At the HSE06 on r2SCAN geometries level, AlP (F-43m) with Ge on 6.25% of the Al sites (1.5×10²¹ cm⁻³) (periodic array of neutral dopants, at the undoped r2SCAN lattice, no spin-orbit coupling) (remark: not checked against measurements) shows a calculated band gap of the undoped host of 2.284 eV.
At the LAK on r2SCAN geometries level, MgZnO2:W (space group Pmc2₁) with W substituting 12.5% of Zn, [W_Zn] = 2.6×10²¹ cm⁻³ (long-range-ordered alloy, q = 0 dopant with periodic images, r2SCAN lattice of the undoped host, site point group m, no SOC) (remark: not checked against measurements) shows a calculated band gap of the undoped host of 2.852 eV.